Computed values

Q: What does r²SCAN ΔSCF on r²SCAN+rVV10 geometries give for a Hf atom (in C7H12HfNO; bonded to N, O and 5 C, and to 2 O of the surface) of the adsorbed product of the step O-Hf(C5H5)(NMe2)2* + H2O → O-Hf(C5H5)(NMe2)(OH)* + HNMe2 (earlier: HfCp(NMe2)3 binds at O-H and loses NMe2 as HNMe2) on amorphous HfO$_{2}$ with 6.7 OH groups/nm² (adsorbed at an areal density of 0.84/nm²) (remark: its lab check passed, but had no case like this; one small patch, and a learned potential made the glass; the product may have lower forms; less sure for a transition metal in a compound)?
A: The core-level Hf 4f7/2 binding-energy shift (relative to the substrate's own line) is -0.13 eV, the initial-state part of the Hf 4f7/2 shift (relative to the substrate's own line) is -0.21 eV and the final-state (screening) part of the Hf 4f7/2 shift (relative to the substrate's own line) is 0.08 eV.